We ran PET-OMat-S (machine-learned potential) on Mo2Si3C5 (space group R3m) (+2% biaxial strain in the (0001) plane) and found that its atomic volume is 11.7 Å3/atom.
We ran DFT-HSE06 on half-Heusler MgCuSb (space group F-43m) (on the lattice of MgRhSb) and found that its calculated energy gap is 0.00 eV.
When Al2NiNb (space group Pmmn, No. 59) is calculated with N12, the atomic volume is 14.5 Å3/atom.
We ran r2SCAN+rVV10 on TlAgTe (space group Pnma, No. 62) (+0.8% biaxial strain in the (001) plane) and found that its calculated smallest valence-to-conduction band gap at the same k-point is 0.937 eV.
We ran HISS on BaAuIn3 (space group I4mm) and found that its min. optical phonon freq. at Γ (imag. as negative) is 50.13 cm⁻¹.
When Sc2Si (space group P6_3/mmc, No. 194) is calculated with SevenNet-l3i5 (machine-learned potential), the atomic volume is 19.0 Å3/atom.
We ran PET-OMAD-S (machine-learned potential) on Al2Ga4BAs7 (space group R3m, No. 160) and found that its atomic volume is 21.4 Å3/atom.
We ran WC on half-Heusler MgNaP and found that its atomic volume is 21.3 Å3/atom.
When ordered Cd0.5Zn0.5In2O4 (space group R3m, No. 160) is calculated with DFT-r2SCAN (remark: without LO-TO splitting), the ω_max(Γ) is 634 cm⁻¹.
We ran DFT-PBEsol on Al4NP2As (space group Pmm2, No. 25) (remark: doubtful) and found that its low-frequency dielectric constant is 12.8.
We ran DFT (LDA) on Ca3Al2Se6 (space group R3) and found that its atomic volume is 26.3 Å3/atom.
We ran DFT-PBEsol on CoInCu2Se4 (space group I-42m, No. 121) and found that its density of states N(E) averaged over approximately EF ± 0.2 eV is 0.475 states/eV per atom, its spin polarization around the Fermi energy is 20.93 %, its GH is 20.03 GPa, its E_Hill is 54.96 GPa, its c11 is 90.07 GPa and its c12 is 67.07 GPa.
When La2MgCa (space group Pmm2, No. 25) is calculated with HSEsol (remark: doubtful: it relaxed to a cell whose proportions differ from the given one's by over 8%), the calculated energy gap is 0.00 eV.
When CuMo (space group Pmma, No. 51) is calculated with DFT-PBEsol, the ΔEf is 0.23 eV per atom.
We ran DFT-r2SCAN on Al4InP3Se3 (space group Pmm2) (on the lattice of Al4GaP3Se3) and found that its min. optical phonon freq. at Γ (imag. as negative) is 50.43 cm⁻¹, its average electronic part of the relative permittivity is 6.693 and its polarization-averaged long-wavelength refractive index is 2.587.
We ran DFT-PBEsol on Ti2Au (space group I4/mmm) and found that its density of states N(E) averaged over approximately EF ± 0.2 eV is 0.498 states/eV per atom, its average vF is 3.840 10⁵ m/s, its GH is 54.68 GPa, its E_Hill is 146.2 GPa, its c11 is 225.0 GPa and its c12 is 79.66 GPa.